First-principles data

Task: estimate the LAK result for K3FeO4 (I4/mmm) (remark: doubtful: it includes the strain energy of another functional's geometry).
Answer: heat of formation -1.49 eV per atom